Calculated properties

a-InGaZnO4 obtained at a quenching rate of 270 K ps⁻¹, O atom (neighbours Ga at 1.86 Å (which has 4 O), Zn at 1.95 Å (4 O), Zn at 2.06 Å (4 O), Ga at 2.20 Å (4 O); 2.41 Å from the defect) at interstitial H (charge -1; as H on metal; nearest metals Ga at 1.6 Å, Zn at 2.3 Å, Zn at 2.5 Å, In at 3.1 Å and Ga at 3.1 Å) / r2SCAN ΔSCF (remark: not checked against measurements; a learned potential made the glass; usually not the lowest form at this charge; without the cell's charged background, about 0.2 eV higher per unit of positive charge) / O 1s chemical shift in binding energy, referenced to the average of all O sites in the defect-free film -0.05 eV